Calculated properties

WMn4 in I4/m by r2SCAN (remark: doubtful: the reference from which the result counts may be unsound) -> E_f 0.35 eV per atom
TiPt3SiGe in #187 by r2SCAN -> E_f -0.39 eV per atom
Pt3Au7 in #38 by PET-OMat-S (machine-learned potential) -> E_f 0.02 eV per atom
TaPt6Sn in #123 by PBEsol -> E_f -0.55 eV per atom
ordered GeS0.25Se0.25Te0.5 in #12 by r2SCAN -> E_f -0.05 eV per atom
Y3MoO6 in #148 by TM (remark: doubtful: it includes the strain energy of another functional's geometry) -> E_f -3.05 eV per atom
AuGaSe2 in #166 by LDA -> E_f -0.20 eV per atom
ordered AlTa0.75Nb0.25O4 in #5 by MACE-MPA-0 (machine-learned potential) -> E_f -3.02 eV per atom